crystal, symmetry, case, method, remark, result
Fe2Pt2Ni5, C2/m, "(100) surface, 12.0 Å film", r2SCAN, -, nearest-neighbor distance averaged over all atoms 2.459 Å; vertical distance between the film's topmost and bottommost nuclei 10.40 Å; shortest interatomic contact 2.415 Å
Ga3Bi(10-10), #194, slab thickness = 17.1 Å, PBEsol, -, nearest-neighbor distance averaged over all atoms 2.875 Å; vertical distance between the film's topmost and bottommost nuclei 14.88 Å; shortest interatomic contact 2.809 Å
VSn4Se10, #12, "two-dimensional crystal, 1L", rVV10, -, nearest-neighbor distance averaged over all atoms 2.677 Å; vertical height h between the lowest and highest atoms 3.503 Å; lattice parameter a 3.797 Å; unit-cell edge length b 33.65 Å
Mn2Fe3Al3(010), #71, slab thickness = 5.9 Å, PBEsol, doubtful, nearest-neighbor distance averaged over all atoms 2.361 Å; vertical distance between the film's topmost and bottommost nuclei 4.216 Å; shortest interatomic contact 2.250 Å
vanadium aluminum carbide, -, "(11-20)-oriented film, roughly 7 angstroms thick, using the ordered phase's crystallographic axes, outermost aluminum atoms replaced by tin", PBEsol, -, nearest-neighbor distance averaged over all atoms 2.126 Å; vertical height h between the lowest and highest atoms 6.109 Å; nearest-neighbour separation between a substitutional atom and the host film 2.719 Å
MgIr8, -, "(110)-oriented film, ~12 Å thick ({100} of the parent cubic lattice), outermost Ir replaced by Pt", PBEsol, -, nearest-neighbor distance averaged over all atoms 2.659 Å; vertical height h between the lowest and highest atoms 9.494 Å; nearest-neighbour separation between a substitutional atom and the host film 2.653 Å
MnRh3Ga2(11-20), #164, slab thickness = 8.5 Å, PBEsol, -, nearest-neighbor distance averaged over all atoms 2.529 Å; vertical distance between the film's topmost and bottommost nuclei 6.509 Å; shortest interatomic contact 2.497 Å
Y3CoTe(010), #11, slab thickness = 7.8 Å, PBEsol, -, nearest-neighbor distance averaged over all atoms 2.609 Å; vertical distance between the film's topmost and bottommost nuclei 6.037 Å; shortest interatomic contact 2.271 Å
NpAsS(100), #129, slab thickness = 9.5 Å, PBEsol, -, nearest-neighbor distance averaged over all atoms 2.661 Å; vertical distance between the film's topmost and bottommost nuclei 7.637 Å; shortest interatomic contact 2.617 Å
SrPd2In, P63/mmc, "(11-20) surface, 9.2 Å film", r2SCAN, -, nearest-neighbor distance averaged over all atoms 2.791 Å; vertical distance between the film's topmost and bottommost nuclei 6.995 Å; shortest interatomic contact 2.666 Å
Ir2Si(010), #62, slab thickness = 4.0 Å, r2SCAN, -, nearest-neighbor distance averaged over all atoms 2.408 Å; vertical distance between the film's topmost and bottommost nuclei 2.050 Å; shortest interatomic contact 2.400 Å
VW3(110), #225, slab thickness = 8.8 Å, r2SCAN, -, nearest-neighbor distance averaged over all atoms 2.649 Å; vertical distance between the film's topmost and bottommost nuclei 6.513 Å; shortest interatomic contact 2.645 Å
Pd4Ag5, I4/mmm, "(001) surface, 4.0 Å film", r2SCAN, -, nearest-neighbor distance averaged over all atoms 2.747 Å; vertical distance between the film's topmost and bottommost nuclei 2.209 Å; shortest interatomic contact 2.714 Å
Ti2GeN(11-20), #166, slab thickness = 7.5 Å, r2SCAN, -, nearest-neighbor distance averaged over all atoms 2.186 Å; vertical distance between the film's topmost and bottommost nuclei 5.945 Å; shortest interatomic contact 1.979 Å
Sn2PtSe6, #12, "two-dimensional crystal, number of layers: 2", r²SCAN+rVV10, -, nearest-neighbor distance averaged over all atoms 2.595 Å; vertical height h between the lowest and highest atoms 9.265 Å; mean interlayer spacing ⟨d⟩ 6.037 Å
ZnInGeAs3(010), #8, slab thickness = 8.2 Å, r2SCAN, -, nearest-neighbor distance averaged over all atoms 2.443 Å; vertical distance between the film's topmost and bottommost nuclei 6.760 Å; shortest interatomic contact 2.359 Å
CuTeSe(110), #198, slab thickness = 8.9 Å, PBEsol, -, nearest-neighbor distance averaged over all atoms 2.481 Å; vertical distance between the film's topmost and bottommost nuclei 8.817 Å; shortest interatomic contact 2.358 Å
Au8Ag, -, "(110)-oriented film, ~12 Å thick ({100} of the parent cubic lattice), outermost Au replaced by Pt", PBEsol, -, nearest-neighbor distance averaged over all atoms 2.806 Å; vertical height h between the lowest and highest atoms 9.876 Å; nearest-neighbour separation between a substitutional atom and the host film 2.776 Å
ZrCrB(001), #129, slab thickness = 6.7 Å, r2SCAN, -, nearest-neighbor distance averaged over all atoms 2.334 Å; vertical distance between the film's topmost and bottommost nuclei 4.692 Å; shortest interatomic contact 2.228 Å
Ti6RuFe, -, "(100)-oriented film, ~11 Å thick ({110} of the parent tetragonal lattice), outermost Fe replaced by Mn", PBEsol, -, nearest-neighbor distance averaged over all atoms 2.564 Å; vertical height h between the lowest and highest atoms 8.431 Å; nearest-neighbour separation between a substitutional atom and the host film 2.459 Å
tetragonal gadolinium niobate(001), -, slab thickness = 5.5 Å, PBEsol, -, nearest-neighbor distance averaged over all atoms 1.920 Å; vertical distance between the film's topmost and bottommost nuclei 4.551 Å; shortest interatomic contact 1.828 Å
TiCoSn(10-10), #194, slab thickness = 11.4 Å, r2SCAN, -, nearest-neighbor distance averaged over all atoms 2.597 Å; vertical distance between the film's topmost and bottommost nuclei 10.46 Å; shortest interatomic contact 2.434 Å
CsBr3, Pnma, "(001) surface, 14.3 Å film", HSE06, -, nearest-neighbor distance averaged over all atoms 2.807 Å; vertical distance between the film's topmost and bottommost nuclei 14.21 Å; shortest interatomic contact 2.404 Å
Zn4Al3(0001), #176, slab thickness = 9.2 Å, r2SCAN, -, nearest-neighbor distance averaged over all atoms 2.718 Å; vertical distance between the film's topmost and bottommost nuclei 7.003 Å; shortest interatomic contact 2.701 Å